Simulation summary

r²SCAN+rVV10//rev-vdW-DF2 run on splitting of an adsorbed CHCCHC molecule into 2 CHC adspecies on Cu(111) (remark: not checked against measurements) finished: reaction energy with each species adsorbed separately = 0.05 eV